At the PBE level, a sheet of In2GaSe2S shows an E_mix (reference: In₂GaSe₃ and In₂GaS₃ sheets of the same type) of 0.270 meV atom⁻¹.
At the PBE level, a (112̄0)-oriented slab of CuTi (about 8 Å thick, with W for the outermost Ti) shows a work function of 4.25 eV.